Within transition-state theory on HSE06-D3(BJ)//r2SCAN+rVV10, HfCl4 adsorbed on F-terminated amorphous SiO2 (4.1 F nm⁻²) (surface cell area 1.45 nm², p = 10 Pa) (remark: not checked against measurements; one patch of a glass that a learned potential made; the slab has a lower form) is found to have a log10 of the equilibrium fractional coverage by the intact molecule, ignoring reactions (250 °C) of -6.2.